{"compound": "L10 titanium aluminide", "system": "(001) surface, terminated by Al over Ti", "method": "r2SCAN meta-GGA", "work function [eV]": 4.06}
{"compound": "hafnium tin carbide MAX phase", "system": "(101̄1) surface, terminated by Hf over C", "method": "r2SCAN meta-GGA", "work function [eV]": 3.60}
{"compound": "α-scandium", "system": "(0001) surface, terminated by Sc over Sc", "method": "r2SCAN meta-GGA", "work function [eV]": 3.76, "experiment": "Sc (hcp, P63/mmc): work function = 3.5 eV"}
{"compound": "ScZrIn2", "space_group": "P4/mmm", "system": "(001) surface, ending in Sc over In", "method": "r2SCAN meta-GGA", "work function [eV]": 3.69}
{"compound": "Y₄N₃", "space_group": "R3̄m", "system": "(0001) surface, terminated by Y over N", "method": "r2SCAN+rVV10", "work function [eV]": 4.40}
{"compound": "rock-salt tin monophosphide", "system": "(111) surface, terminated by Sn over P", "method": "r2SCAN meta-GGA", "work function [eV]": 4.52}
{"compound": "SrBe₁₃", "space_group": "Fm3̄c", "system": "(111) surface, terminated by a half layer of Be over 3 Be", "method": "r2SCAN meta-GGA", "work function [eV]": 3.73}
{"compound": "YPd₂GeSi", "space_group": "I4mm", "system": "(001) surface, terminated by a half layer of Ge over 2 Pd", "method": "r2SCAN meta-GGA", "work function [eV]": 4.58}
{"compound": "Ca₂NiAl₃", "space_group": "P6₃/mmc", "system": "(101̄0) surface, terminated by Ca₂Al over 2 Al", "method": "r2SCAN meta-GGA", "work function [eV]": 2.96}
{"compound": "BaRh₂GeP", "space_group": "I4mm", "system": "(101) surface, terminated by Ge over Rh", "method": "r2SCAN meta-GGA", "work function [eV]": 4.15}
{"compound": "BaSb₃", "space_group": "C2/m", "system": "(001) surface, terminated by Ba over Sb", "method": "r2SCAN+rVV10", "work function [eV]": 2.82}
{"compound": "Sr₂Pd₂Al", "space_group": "Fdd2", "system": "(111) surface, terminated by Sr over Al", "method": "r2SCAN meta-GGA", "work function [eV]": 2.33}